compound; space group; case; functional; remark; result
Ga2 S2 Te1; I41md, #109; neutral Ga vacancy, 30 atoms per supercell; vdW-DF-cx; doubtful: the moment doesn't fit the electron count, so bands are partly filled on this k-mesh; "net spin moment of the cell 0.680 μB; largest spin moment on one atom 0.250 μB"
Hg2 Se1 Te2 Zn1; I-4m2, #119; -; LAK; doubtful: it includes the strain energy of another functional's geometry; formation energy -0.22 eV/atom
Ga5 In1 Se6; Cm, #8; -; PET-OMat-S+D3(BJ) (machine-learned potential); -; formation energy -0.54 eV/atom
B1 La1 Ni1 P1; P4/nmm, #129; (100)-oriented surface, film thickness 8.1 Å; PBE; doubtful: it includes the strain energy of another functional's geometry; surface energy 1.20 J/m2
Al2 In1 N4 Sc1; R-3m, #166; (11-20)-oriented surface, film thickness 6.2 Å; rev-vdW-DF2; doubtful: it includes the strain energy of another functional's geometry; surface energy 2.22 J/m2
Au1 Cd1 Mg2; Fm-3m, #225; -; RPBE; -; "density of states within about 0.2 eV of the Fermi level 0.281 states/eV per atom; mean Fermi velocity 12.84 10⁵ m/s"
Ge1 O8 Zr3; I-42m, #121; -; HSE06@PBE; -; "calculated widest gap near the Fermi level 6.067 eV; calculated gap between filled and empty levels 6.067 eV"
Ge3 N8 Si3; Pm, #6; C-on-N substitution (site 4 of 8), 1-in-16 replacement; r2SCAN; -; "lattice constant a 7.830 Å; lattice constant b 3.009 Å; lattice constant c 7.897 Å; mean distance from the doped site to its 3 nearest neighbours 1.851 Å; change in volume per atom 1.131 %"